Calculated properties

r²SCAN predicts that hafnium tungsten molybdenum carbide (Hf₂W₁₀Mo₉C₂₁) (space group P6̄2m) (two solute atoms far from each other) has a density of states within about 0.4 eV of the Fermi energy of 0.296 states/eV per atom.